Simulation summary

formula  case  method  remark  theoretical average energy of the third-lowest majority-channel gap-state band above the VB edge [eV]  theoretical bottom of the third-lowest majority-spin impurity band in the gap (above the valence band edge) [eV]  theoretical top of the third-lowest majority-spin impurity band in the gap (above the valence band edge) [eV]  electron filling of the third-lowest in-gap impurity band in the majority-spin channel [%]  share on Mo of the third-lowest majority-spin impurity band in the gap [%]  share on Mo's neighbors of the third-lowest majority-spin impurity band in the gap [%]
MgZnO2 (Pmc2₁) with 3.12% Mo on the Mg site, 6.6×10²⁰ Mo atoms/cm³  ordered alloy, periodic array of neutral dopants, at the undoped r2SCAN lattice, site symmetry 1, no spin-orbit coupling  TASK on r2SCAN geometries  not checked against measurements; another form is close in energy, and other methods may prefer it; dopant states pin the Fermi level, so the carrier count is an estimate  3.31  3.28  3.32  100  69  21